Simulation summary

formula & case & method & remark & free surface segregation energy E_seg (bulk W substitutional reference, most stable site on either fracture surface, exothermic negative) [eV] \\
\hline
copper at the Σ5 (210)[001] symmetric tilt grain boundary in bcc tungsten & 1 solute atom per 0.90 nm² & DFT (r2SCAN) & not checked against measurements & -2.46 \\